tetragonal ScMo2In4 in I4/mmm was studied in MS0, where its calculated energy gap equals 0.0 eV.

Within r²SCAN, an orthorhombic Ti2VO4(100) slab in Fdd2 (4.7 Å film) is found to have a calculated energy gap of 0.0 eV.